SiO2(101) (α-cristobalite, single SiOH: 4.9 nm⁻²), adsorbed product of the step O-MoOCl3* + H2O → O-MoOCl2(OH)* + HCl (earlier: MoOCl4 binds at O-H and loses Cl as HCl), coverage 0.61 per nm² by r2SCAN on r2SCAN+rVV10 geometries (remark: the product may have lower forms) => adsorption-induced vacuum level shift ΔE_vac (relative to the surface without adsorbate) 0.42 eV
am-Al2O3 with a surface OH concentration of 7.2 per nm², intact adsorbed HNEt2, coverage 0.90 per nm² by r2SCAN on r2SCAN+rVV10 geometries (remark: one small patch, and a learned potential made the glass; the surface is metastable, as it has a lower form) => adsorption-induced vacuum level shift ΔE_vac (relative to the surface without adsorbate) -0.74 eV
bare Si(100), with buckled dimers (p(2×2)), intact adsorbed trisilylamine, coverage 0.85 per nm² by r2SCAN on r2SCAN+rVV10 geometries (remark: at best metastable, as a reacted form is lower) => adsorption-induced vacuum level shift ΔE_vac (relative to the surface without adsorbate) -0.93 eV